We ran LAK on Al5Cu3 in Fmm2, #42 and found that its DOS within ~0.2 eV of EF is 0.303 states/eV per atom.
We ran r²SCAN+D3(BJ)-ATM+SOC on LaNSbZn in R3m, #160 (constrained to the LaZnAsN lattice) and found that its DOS within ~0.2 eV of EF is 0.574 states/eV per atom and its mean carrier speed at the Fermi energy is 3.606 10⁵ m/s.